DFT results

Task: estimate the HSE06-D3(BJ)//r2SCAN+rVV10 result for the reaction [CHO2]* + MoO2Cl2 → Cl* + [CHO2]MoO2Cl* at a full inhibitor layer of HCOOH (bound by HCOOH + OH* → CHO2* + H2O; 4.5 per nm²) on amorphous Al$_{2}$O$_{3}$ with 7.2 OH/nm² (1.11 nm² surface unit cell) (remark: not checked against measurements; an unconfirmed saddle; one patch of a glass that a learned potential made; the slab has a lower form).
Answer: transition-state energy relative to the separated reactants 0.37 eV and ΔE‡ (from the adsorbed state) 1.47 eV